With ωB97M-V//ωB97X-D3(BJ), we obtain for gaseous AlH2(OSiMe3) (name: dihydrido(trimethylsiloxo)aluminium) a ΔE_relax (cation, neutral geometry → cation geometry) of -0.85 eV.
With ωB97M-V//ωB97X-D3(BJ), we obtain for gaseous iBu (name: isobutyl radical) a cation relaxation energy (E_rearranged − E_neutral geometry) of -1.82 eV.
Calculations on gaseous WHCl3 (name: trichlorohydridotungsten) with ωB97M-V//ωB97X-D3(BJ) yield a ΔE_relax (cation, neutral geometry → cation geometry) of -0.29 eV and an E(anion, optimized) − E(anion, neutral geometry) of -0.64 eV.
Calculations on gaseous BiCl (name: bismuth monochloride) with ωB97M-V//ωB97X-D3(BJ) yield a ΔE_relax (cation, neutral geometry → cation geometry) of -0.08 eV and an E(anion, optimized) − E(anion, neutral geometry) of -0.11 eV.